First-principles data

LaYTiO5 in Pnma by HSE06 → calculated Eg (direct) 5.34 eV, calculated electronic band gap Eg with SOC included 5.24 eV, calculated density 5.15 g cm⁻³, E_compound − E_competing phases 10 meV atom⁻¹
MgTaIrZn in F-43m, (110) facet by r2SCAN → γ_surf 2.0 J m-2
Ga2Se3 in P61, (10-10) surface, slab: large by the study of adsorption in HSE06+D4 (starting from r2SCAN's structures) → HSE06-D4 adsorption energy of CO -0.51 eV
HfMo6S14Cl12 in R-3m, (11-20) facet by r2SCAN+D4 → γ_surf 0.2 J m-2
CaLaLuO2F4 in P3m1 by r2SCAN → net spin moment 0.0 Bohr magnetons per atom
CaMg4Bi2Te2 in P-3m1, (0001) facet by r2SCAN+rVV10 → γ_surf 0.1 J m-2
LaCl3 in Cmcm by r2SCAN → net spin moment 0.0 Bohr magnetons per atom
Pt2GeSi in P21/m by r2SCAN → E_form -0.6 eV per atom